Simulation summary

Crystal; Symmetry; Method; Energy above the convex hull [meV atom⁻¹]; Cohesion energy [eV per atom]; Mass per unit volume [g/cm^3]; Formation enthalpy with spin-orbit coupling [eV per atom]
Cs2AgIrF6; Fm-3m; r²SCAN; 37; 3.83; 6.41; -2.177
Rb2LiSb; Cmcm; r2SCAN+rVV10; 1; 2.12; 3.22; -0.600